HSE06 run on CLi₂MnO₇P in P2₁/m finished: theoretical band gap Eg = 2.78 eV
r2SCAN+rVV10 run on Ba₂S₈Zr₃ in C2/m finished: effective mass of electrons = 1.00 m0
r2SCAN run on Mo₂NbVW₄ in P-4m2 finished: shear modulus μ = 121 GPa, Young's modulus = 317 GPa, Poisson ratio = 0.31, D_calc = 14.1 g cm⁻³, bulk modulus (K) = 275 GPa, Ranganathan–Ostoja-Starzewski anisotropy index = 0.22
r2SCAN run on C₂Mn₂Y in Fddd finished: V/N = 11.9 Å³/atom
r2SCAN run on FeNiRhTa in Pmmm finished: ωp = 3.85 eV, root-mean-square Fermi velocity = 4.77 ×10⁵ m/s, product of resistivity and mean free path = 18.1 ×10⁻¹⁶ Ω m², lowest Drude plasma frequency = 3.84 eV, largest principal plasma frequency = 3.87 eV, figure of merit ρλ along the optimal transport axis = 16.8 ×10⁻¹⁶ Ω m²
r2SCAN run on Al₂IrPd in P4/mmm finished: ωp = 6.11 eV, root-mean-square Fermi velocity = 9.79 ×10⁵ m/s, product of resistivity and mean free path = 13.2 ×10⁻¹⁶ Ω m², lowest Drude plasma frequency = 5.38 eV, largest principal plasma frequency = 7.36 eV, figure of merit ρλ along the optimal transport axis = 9.98 ×10⁻¹⁶ Ω m²
r2SCAN run on Ga₆RuSr in P4/mmm finished: V/N = 19.2 Å³/atom
r2SCAN+rVV10 run on Ba₃NaS₆U in R-3c finished: conduction-band effective mass parallel to the ab plane = 4.3 m0, me* along c = 3.9 m0
r2SCAN run on Cu5AuGe in Cmmm finished: ωp = 6.37 eV, root-mean-square Fermi velocity = 7.83 ×10⁵ m/s, product of resistivity and mean free path = 10.0 ×10⁻¹⁶ Ω m², lowest Drude plasma frequency = 5.77 eV, largest principal plasma frequency = 7.31 eV, figure of merit ρλ along the optimal transport axis = 7.63 ×10⁻¹⁶ Ω m²
r2SCAN run on HfIn in P2/m finished: optical absorption per unit volume of a small spherical particle in water between 400 and 700 nm = 13 μm²/μm³, optical absorption per unit volume of a small spherical particle in water between 700 and 1350 nm = 5.6 μm²/μm³
HSE06 run on Cl₆K₂MgMn in R-3m finished: max. abs. magnetic moment per Mn atom (within atomic spheres) = 4.46 μ_B
r2SCAN run on Au₅Mg₆Zn in Immm finished: bare Drude plasma energy = 8.02 eV, lowest principal unscreened plasma frequency = 7.76 eV, energy of the lowest plasmon mode = 8.35 eV, −ε′/ε″ (633 nm) = 2.3, solar absorptance αs (opaque) = 14 %, T_lum (film thickness 10 nm) = 23 %
r2SCAN run on AgPbF6 in P-1 finished: convex hull distance ΔE_hull = 2 meV atom⁻¹, cohesion energy = 3.15 eV per atom, D_calc = 5.81 g cm⁻³, energy of formation including the spin-orbit interaction = -1.747 eV per atom
r2SCAN run on CuNi₂Zn in I4/mmm finished: Ni-site Vzz = 0.78 ×10²¹ V/m², (Vxx − Vyy)/Vzz at the Ni site = 0.00, Ni quadrupolar coupling magnitude = 3.05 MHz, highest-frequency Ni NQR line = 1.52 MHz, Cu-site Vzz = -1.34 ×10²¹ V/m², (Vxx − Vyy)/Vzz at the Cu site = 0.00
r2SCAN run on Rh₆SbSn in Fm-3m finished: ωp = 3.84 eV, root-mean-square Fermi velocity = 3.22 ×10⁵ m/s, product of resistivity and mean free path = 12.2 ×10⁻¹⁶ Ω m²
r2SCAN+rVV10 run on C₁₂H₁₄CaN₂O₈ in C2/m finished: effective hole mass for density of states calculations = 2.1 m0, hole effective density of states (Nv) at 300 K = 7.5e+19 per cm³, energy spacing of the two uppermost valence bands = 0.27 eV